triclinic AuO(OH) [P-1, triclinic] by DFT-r2SCAN => electron density of states mass 1.9 m_e, effective density of conduction states at 300 K 6.5e+19 per cm³, distance to the next conduction band 1.23 eV, hole mass 1.5 m_e, hole density of states mass 1.7 m_e, effective density of valence states at 300 K 5.4e+19 per cm³
tetragonal CeNCl [P4/nmm, tetragonal] by DFT-r2SCAN => electron density of states mass 28 m_e, effective density of conduction states at 300 K 3.8e+21 per cm³, distance to the next conduction band 0.00 eV, hole mass 2.1 m_e, hole density of states mass 10 m_e, effective density of valence states at 300 K 8.3e+20 per cm³
monoclinic Mg2Nb2VO8 [C2/c, monoclinic] by r2SCAN+U => electron density of states mass 8.3 m_e, effective density of conduction states at 300 K 6e+20 per cm³, distance to the next conduction band of its spin 0.01 eV, hole mass 12 m_e, hole density of states mass 13 m_e, effective density of valence states at 300 K 1.2e+21 per cm³
tetragonal Cs2TlIBr2 [I4/mmm, tetragonal] by r2SCAN+rVV10 => electron density of states mass 1.6 m_e, effective density of conduction states at 300 K 5.2e+19 per cm³, distance to the next conduction band 0.83 eV, hole mass 0.58 m_e, hole density of states mass 2.0 m_e, effective density of valence states at 300 K 7.3e+19 per cm³
C5HN7 [P21/c] by r2SCAN+rVV10 => electron density of states mass 3.4 m_e, effective density of conduction states at 300 K 1.6e+20 per cm³, distance to the next conduction band 0.00 eV, hole mass 8.0 m_e, hole density of states mass 8.2 m_e, effective density of valence states at 300 K 5.9e+20 per cm³
orthorhombic SrHo2CuO5 [Pnma, orthorhombic] by DFT-r2SCAN => electron density of states mass 12 m_e, effective density of conduction states at 300 K 1.1e+21 per cm³, distance to the next conduction band of its spin 0.00 eV, hole mass 14 m_e, hole density of states mass 14 m_e, effective density of valence states at 300 K 1.3e+21 per cm³
monoclinic Ba2Cu2ZrS5 [C2/m, monoclinic] by DFT-r2SCAN => electron density of states mass 0.84 m_e, effective density of conduction states at 300 K 1.9e+19 per cm³, distance to the next conduction band 1.31 eV, hole mass 0.81 m_e, hole density of states mass 0.87 m_e, effective density of valence states at 300 K 2e+19 per cm³
RbK3Ag2Sb2 [Pm] by r2SCAN+rVV10 => electron density of states mass 0.49 m_e, effective density of conduction states at 300 K 8.7e+18 per cm³, distance to the next conduction band 0.30 eV, hole mass 2.4 m_e, hole density of states mass 2.6 m_e, effective density of valence states at 300 K 1e+20 per cm³
monoclinic K4NpO2(SO4)2Cl [P2/c, monoclinic] by DFT-r2SCAN => electron density of states mass 17 m_e, effective density of conduction states at 300 K 1.8e+21 per cm³, distance to the next conduction band of its spin 0.00 eV, distance to the conduction bottom of the other spin 0.22 eV, hole density of states mass 16 m_e, effective density of valence states at 300 K 1.7e+21 per cm³
cubic Cs2NaNpF6 [Fm-3m, cubic] by DFT-r2SCAN => electron density of states mass 42 m_e, effective density of conduction states at 300 K 6.7e+21 per cm³, distance to the next conduction band of its spin 0.00 eV, distance to the conduction bottom of the other spin 0.21 eV, hole density of states mass 34 m_e, effective density of valence states at 300 K 5e+21 per cm³
rhombohedral Li2MnSnCl6 [R3, rhombohedral] by r2SCAN+U => electron density of states mass 2.0 m_e, effective density of conduction states at 300 K 7.1e+19 per cm³, distance to the next conduction band of its spin 0.13 eV, hole mass 2.1 m_e, hole density of states mass 2.0 m_e, effective density of valence states at 300 K 7.1e+19 per cm³
MnAs3O9 [C2221] by r2SCAN+U => electron density of states mass 2.3 m_e, effective density of conduction states at 300 K 8.7e+19 per cm³, distance to the next conduction band of its spin 0.01 eV, hole mass 10 m_e, hole density of states mass 7.9 m_e, effective density of valence states at 300 K 5.5e+20 per cm³
orthorhombic Pb8O3(B2O5)(BO3)2 [Aea2, orthorhombic] by DFT-r2SCAN => electron density of states mass 0.96 m_e, effective density of conduction states at 300 K 2.4e+19 per cm³, distance to the next conduction band 0.21 eV, hole mass 3.9 m_e, hole density of states mass 3.7 m_e, effective density of valence states at 300 K 1.8e+20 per cm³
melilite-type Ba2FeGe2O7 by r2SCAN+U => electron density of states mass 0.45 m_e, effective density of conduction states at 300 K 7.6e+18 per cm³, distance to the next conduction band of its spin 1.28 eV, hole density of states mass 25 m_e, effective density of valence states at 300 K 3.1e+21 per cm³, distance to the next valence band of its spin 1.49 eV
tetragonal Rb3PdH5 [P4/mbm, tetragonal] by DFT-r2SCAN => electron density of states mass 2.2 m_e, effective density of conduction states at 300 K 8e+19 per cm³, distance to the next conduction band 0.00 eV, hole mass 1.2 m_e, hole density of states mass 1.1 m_e, effective density of valence states at 300 K 3e+19 per cm³
monoclinic Cu2(SO4)3 [C2/c, monoclinic] by DFT-r2SCAN => electron density of states mass 6.5 m_e, effective density of conduction states at 300 K 4.2e+20 per cm³, distance to the next conduction band 0.00 eV, hole mass 42 m_e, hole density of states mass 30 m_e, effective density of valence states at 300 K 4.2e+21 per cm³